At the hybrid DFT (HSE06) level, the (010) surface plane of NaPSe3 (space group C2/m) (11.5 Å thick) shows an electron affinity χ of 2.96 eV. At the SOGGA level, a Li-for-Ge substitution in tantalum digermanide (TaGe2) (space group P3_212) (sublattice concentration 1/18) shows a mean density of states in a window of roughly ±0.4 eV centred on EF of 0.302 states/eV per atom. According to DFT (r2SCAN), the (11-20) surface plane of LaPSY (space group R3m) (8.1 Å thick) has a mean density of states in a window of roughly ±0.2 eV centred on EF of 0.460 states/eV per atom. At the DFT-PBEsol level, Ir5V (space group Cmmm) (remark: without LO-TO splitting) shows a highest optical phonon frequency at Γ of 251 cm⁻¹. According to DFT-PBEsol, Ca3Pd (space group Pnma) has an enthalpy of formation of -0.41 eV per atom. At the DFT-PBEsol level, a Zr-for-La substitution in LaPt2Y (space group Amm2) (sublattice concentration 1/6) shows a mean density of states in a window of roughly ±0.4 eV centred on EF of 0.666 states/eV per atom. At the vdW-DF3-opt1 level, a vanadium-for-Ti substitution in BNi2Rh4Ti2 (space group I4/mmm) (sublattice concentration 1/8) (remark: doubtful: it includes the strain energy of another functional's geometry) shows a substitution energy of 1.56 eV. According to rVV10, CrGaSe3 (space group P2_1/m) has a total magnetic moment per atom of 0.60 μ_B/atom. At the HISS level, the (10-11) surface of hexagonal Gd2O2S (space group P-3m1) (5.9 Å film) shows an ionization potential (IP) of 2.57 eV. According to SCAN+rVV10, the (10-10) surface plane of kotulskite (palladium monotelluride) (14.4 Å thick) has a surface formation energy of 0.67 J/m^2. According to DFT (LDA), a neutral Lu vacancy in LuNi4Cd (space group F-43m) (24-atom cell, from the pure elements) (remark: doubtful: it includes the strain energy of another functional's geometry) has a formation energy E_f of 4.63 eV. According to mBEEF, ordered In0.25Al0.25Ga0.5P0.75As0.25 (space group Pm) has a directionally averaged hole effective mass (harmonic mean) of 0.278 mₑ. At the BEEF-vdW level, a Hf-for-Y substitution (next to 12 Si) in PtSi3Y2 (space group P6/mmm) (sublattice concentration 1/8) (remark: doubtful) shows a substitution energy of 1.34 eV. At the DFT-PBEsol level, Cu2MgY2 (space group P4/mbm) (remark: doubtful) shows a mean density of states in a window of roughly ±0.2 eV centred on EF of 0.936 states/eV per atom. According to vdW-DF-cx, a neutral La monovacancy in BIr2LaZn2 (space group P4/mmm) (pure-element reservoirs, 24-atom supercell) (remark: doubtful: it includes the strain energy of another functional's geometry) has a formation energy E_f of 4.42 eV. At the MACE-MPA-0 (machine-learned potential) level, AuPdSn (space group I4mm) shows a lowest optical phonon frequency at Γ (imaginary shown as negative) of 81.34 cm⁻¹. At the DFT-PBEsol level, the (11-20) surface plane of As4CdIn4Se (space group R3m) (6.5 Å thick) shows a surface formation energy of 0.54 J/m^2. According to MACE-MPA-0 (machine-learned potential), ordered Hf0.5Ti0.5TaSe4 (space group P-1) (remark: doubtful: it includes the strain energy of another functional's geometry) has an energy of mixing ΔE_mix (reference states: TiTaSe4 and HfTaSe4, both in space group C2/m) of -0.364 meV atom⁻¹. At the DFT (r2SCAN) level, a neutral Ti monovacancy (site 1 of 3) in Al2C2CrTi3 (space group P3m1) (32 atoms/cell) (remark: doubtful) shows a M_tot per cell of 4.216 μB. At the rigid-ion Morse (force field) level, the (100) surface plane of scandium aluminate perovskite (7.8 Å thick) shows a surface formation energy of 2.22 J/m^2. According to DFT (r2SCAN), ordered YAgTe1.5S0.5 (space group Cm) has an effective mass of electrons of 0.60 mₑ. At the BEEF-vdW level, In substituting for Ge in Ti4GeN3 (space group P63/mmc) (25% In) shows a mean density of states in a window of roughly ±0.4 eV centred on EF of 0.448 states/eV per atom. At the DFT-PBEsol level, ordered Ti4Si0.5Ge0.5C2S (space group Imm2) shows a mean density of states in a window of roughly ±0.4 eV centred on EF of 0.348 states/eV per atom and an energy of mixing ΔE_mix (reference states: Ti4SiC2S and Ti4GeC2S, both in space group P-6m2) of 0.834 meV atom⁻¹. According to DFT (r2SCAN), the (11-20) surface of Hf3TiBi2P2 (space group P3m1) (7.5 Å film) has an average nearest-neighbor distance ⟨dNN⟩ of 2.570 angstrom, a film thickness t from the outermost nuclear positions of 6.499 angstrom and a minimum interatomic distance of 2.375 angstrom.